| Compound | Method | Remark | Substitution energy (Pd taken from solid Pd, Ru returned to solid Ru) [eV] |
|---|---|---|---|
| Pd in place of one Ru atom 3.9 Å below the stepped Ru(10-15) surface | rev-vdW-DF2 | this method missed its lab check on pure metals | 0.48 |